crystal & space group & system & method & result \\
\hline
IrNi4Ta & F-43m & - & r2SCAN meta-GGA & absorption of a small sphere in water (400 to 700 nm) 11 μm²/μm³; absorption of a small sphere in water (700 to 1350 nm) 3.8 μm²/μm³ \\
Pd3Rh3Ti2 & Pmmm & - & r2SCAN meta-GGA & field gradient Vzz (Ti) 0.46 ×10²¹ V/m²; field gradient's asymmetry (Ti) 0.77; quadrupole coupling size (Ti) 2.76 MHz; highest NQR line (Ti) 0.554 MHz \\
Al3IrY3GeSi & P-6 & - & r2SCAN meta-GGA & unscreened plasma energy of free electrons 2.83 eV; least unscreened plasma energy over polarisations 2.62 eV; lowest plasmon 15.56 eV; sunlight absorbed by an opaque piece 53 %; daylight through a 10 nm film 22 %; width of hyperbolic range 0.00 eV \\
Zn2YbP2 & P-3m1 & - & r2SCAN meta-GGA & elastic constant (C11) 157 GPa; elastic constant (C12) 48.6 GPa; elastic constant (C13) 41.9 GPa; elastic constant (C33) 131 GPa; elastic constant (C44) 45.7 GPa; elastic constant (C14) 7.3 GPa \\
ZnSnF4 & C2/c & 119Sn Mössbauer spectrum & r2SCAN meta-GGA & isomer shift against CaSnO3 or SnO2 (Sn) 4.04 mm/s; quadrupole splitting (Sn) 1.64 mm/s; field gradient Vzz (Sn) 17.2 ×10²¹ V/m²; field gradient's asymmetry (Sn) 0.98 \\
Ca2Ru2Si2C & C2/m & - & r2SCAN meta-GGA & resistivity times mean free path along worst axis 56.9 ×10⁻¹⁶ Ω m² \\
Ga2ZnSr3 & Cmmm & - & r2SCAN meta-GGA & interband ε2 (3 eV) 4.8; interband ε2 (5 eV) 4.1 \\
YCoP & P63/mmc & - & r2SCAN meta-GGA & mean Bader charge (Y) 1.73 e; mean Bader charge (Co) -0.52 e; mean Bader charge (P) -1.21 e \\
TiS2I2 & C2/m & - & r²SCAN+rVV10 & electron mass within layers 2.8 m_e; electron density of states mass 4.4 m_e; effective density of conduction states at 300 K 2.3e+20 per cm³; distance to the next conduction band 0.94 eV; hole mass 2.1 m_e; hole mass within layers 2.5 m_e \\
RuLaSi3 & I4mm & - & r2SCAN meta-GGA & states at the Fermi level 0.37 per eV per atom \\
SnCsF5 & P4/mmm & - & r²SCAN shifted to the HSE06 gap & refractive index at 589 nm (across c) 1.42; refractive index at 589 nm (along c) 1.41 \\
Hf3CaBa4O12 & Im-3m & - & r2SCAN meta-GGA & nearest neighbours (Hf–O) 2.01 Å; nearest neighbours (Ca–O) 2.23 Å; nearest neighbours (Ba–O) 3.00 Å \\
NbAlBaO5 & C2/c & - & r2SCAN meta-GGA & mean electron mass 1.90 m_e \\
Ac2YCeO6 & P2_1/c & - & r²SCAN+U & mean Bader basin volume (Ce) 17.4 Å³; mean Bader basin volume (Y) 12.3 Å³; mean Bader basin volume (Ac) 22.4 Å³; mean Bader basin volume (O) 15.6 Å³ \\
Ti5Ni4In & P4/m & - & r2SCAN meta-GGA & energy of formation -0.36 eV/atom \\
CoCaC & P2_1/c & - & r2SCAN meta-GGA & quadrupole coupling size (Co) 52.4 MHz; highest NQR line (Co) 10.1 MHz; field gradient Vzz (C) 3.14 ×10²¹ V/m²; field gradient's asymmetry (C) 0.78 \\
LaSrON & R3m & - & r²SCAN shifted to the HSE06 gap & refractive index at 589 nm (across c) 2.43; refractive index at 589 nm (along c) 2.30 \\
InRhHo & P-62m & - & r2SCAN meta-GGA & elastic constant (C11) 149 GPa; elastic constant (C12) 97.9 GPa; elastic constant (C13) 93.2 GPa; elastic constant (C33) 127 GPa; elastic constant (C44) 46.2 GPa \\
MnLi2F5 & C2/c & - & r²SCAN+U & net moment 0.00 μB/atom \\
Np3PtRb2O12 & R-3m & - & r2SCAN meta-GGA & electron mass (in the ab plane) 3.1 m_e; electron mass (along c) 1.3 m_e \\
Ba2O2H2ICl & P3m1 & - & r2SCAN meta-GGA & calculated least direct gap 4.13 eV; calculated band gap with spin-orbit coupling 3.81 eV \\
SrTi11O20 & P-1 & - & r²SCAN+U & electron mass (along b) 5.0 m_e; electron mass (normal to the ab plane) 34 m_e \\
PdAs2F12 & P-1 & - & r²SCAN+rVV10 & electrons per atom (filled shells, Pd 4d) 8.4; band centre from the valence band top (filled shells, Pd 4d) -1.35 eV; electrons per atom (filled shells, As 4s) 0.6; band centre from the valence band top (filled shells, As 4s) -11.00 eV; electrons per atom (filled shells, As 4p) 0.9; band centre from the valence band top (filled shells, As 4p) -7.17 eV \\
Mn2MgC & P6_3/mmc & - & r2SCAN meta-GGA & volume 12.8 Å³/atom \\